Calculated properties

r2SCAN+rVV10 predicts that C11H17N5S2 [P-1] has a bulk-to-shear modulus ratio of 2.62, a compressional wave velocity of 3.61 km/s, a transverse speed of sound of 1.81 km/s, a mean sound speed of 2.03 km/s, a θD of 286 K and a minimum lattice thermal conductivity κ_min of 0.90 W/m-K. r²SCAN gives LaZrSn [I4/mmm] (remark: metallic, and in good metals electrons carry most of the heat) a bulk-to-shear modulus ratio of 1.76, a compressional wave velocity of 4.21 km/s, a transverse speed of sound of 2.39 km/s, a mean sound speed of 2.66 km/s, a θD of 257 K and a minimum lattice thermal conductivity κ_min of 0.53 W/m-K. r²SCAN gives Eu2O5Ti [#62] a bulk-to-shear modulus ratio of 2.23, a compressional wave velocity of 5.85 km/s, a transverse speed of sound of 3.10 km/s, a mean sound speed of 3.46 km/s, a θD of 427 K and a minimum lattice thermal conductivity κ_min of 1.1 W/m-K. r²SCAN predicts that CuLaMg [#12] (remark: metallic, and in good metals electrons carry most of the heat) has a bulk-to-shear modulus ratio of 2.31, a compressional wave velocity of 3.76 km/s, a transverse speed of sound of 1.97 km/s, a mean sound speed of 2.21 km/s, a θD of 226 K and a minimum lattice thermal conductivity κ_min of 0.51 W/m-K. r²SCAN gives CaIr4Sb12 [#204] (remark: metallic, and in good metals electrons carry most of the heat) a bulk-to-shear modulus ratio of 1.79, a compressional wave velocity of 4.42 km/s, a transverse speed of sound of 2.50 km/s, a mean sound speed of 2.78 km/s, a θD of 286 K and a minimum lattice thermal conductivity κ_min of 0.62 W/m-K. r2SCAN+U predicts that Mn3Cr2V(PO4)6 [P1] has a bulk-to-shear modulus ratio of 2.85, a compressional wave velocity of 7.71 km/s, a transverse speed of sound of 3.77 km/s, a mean sound speed of 4.24 km/s, a θD of 555 K and a minimum lattice thermal conductivity κ_min of 1.6 W/m-K. r²SCAN predicts that Ba3Au2Zn2P4 [P-3m1] (remark: metallic, and in good metals electrons carry most of the heat) has a bulk-to-shear modulus ratio of 1.75, a compressional wave velocity of 4.13 km/s, a transverse speed of sound of 2.35 km/s, a mean sound speed of 2.61 km/s, a θD of 268 K and a minimum lattice thermal conductivity κ_min of 0.58 W/m-K. r²SCAN gives BeSe4Zn3 [#215] a bulk-to-shear modulus ratio of 1.97, a compressional wave velocity of 4.75 km/s, a transverse speed of sound of 2.62 km/s, a mean sound speed of 2.91 km/s, a θD of 313 K and a minimum lattice thermal conductivity κ_min of 0.72 W/m-K. r2SCAN+rVV10 gives ordered Cs0.2Rb0.8I [#166] a bulk-to-shear modulus ratio of 2.19, a compressional wave velocity of 2.32 km/s, a transverse speed of sound of 1.24 km/s, a mean sound speed of 1.38 km/s, a θD of 112 K and a minimum lattice thermal conductivity κ_min of 0.20 W/m-K. r²SCAN gives CoIr5W2 [#38] (remark: metallic, and in good metals electrons carry most of the heat) a bulk-to-shear modulus ratio of 1.88, a compressional wave velocity of 5.39 km/s, a transverse speed of sound of 3.00 km/s, a mean sound speed of 3.34 km/s, a θD of 412 K and a minimum lattice thermal conductivity κ_min of 1.1 W/m-K. r²SCAN predicts that RhSnTi [#8] has a bulk-to-shear modulus ratio of 2.34, a compressional wave velocity of 5.21 km/s, a transverse speed of sound of 2.72 km/s, a mean sound speed of 3.04 km/s, a θD of 342 K and a minimum lattice thermal conductivity κ_min of 0.85 W/m-K. r²SCAN predicts that Li2ZnGeO4 (lithium zinc orthogermanate) [#31] has a bulk-to-shear modulus ratio of 2.06, a compressional wave velocity of 6.13 km/s, a transverse speed of sound of 3.33 km/s, a mean sound speed of 3.71 km/s, a θD of 502 K and a minimum lattice thermal conductivity κ_min of 1.5 W/m-K. r²SCAN gives Sc3Hf2Zr3 [Immm] (remark: metallic, and in good metals electrons carry most of the heat) a bulk-to-shear modulus ratio of 2.28, a compressional wave velocity of 4.27 km/s, a transverse speed of sound of 2.24 km/s, a mean sound speed of 2.51 km/s, a θD of 261 K and a minimum lattice thermal conductivity κ_min of 0.60 W/m-K. r2SCAN+rVV10 gives CdHg2STe2 [#36] a bulk-to-shear modulus ratio of 3.54, a compressional wave velocity of 3.06 km/s, a transverse speed of sound of 1.38 km/s, a mean sound speed of 1.56 km/s, a θD of 148 K and a minimum lattice thermal conductivity κ_min of 0.33 W/m-K. r²SCAN predicts that AgIn4Sr5 [#123] (remark: metallic, and in good metals electrons carry most of the heat) has a bulk-to-shear modulus ratio of 1.69, a compressional wave velocity of 3.29 km/s, a transverse speed of sound of 1.89 km/s, a mean sound speed of 2.10 km/s, a θD of 195 K and a minimum lattice thermal conductivity κ_min of 0.38 W/m-K. r²SCAN gives CaN4Y2Zr [#10] a bulk-to-shear modulus ratio of 1.32, a compressional wave velocity of 8.01 km/s, a transverse speed of sound of 4.91 km/s, a mean sound speed of 5.42 km/s, a θD of 671 K and a minimum lattice thermal conductivity κ_min of 1.7 W/m-K.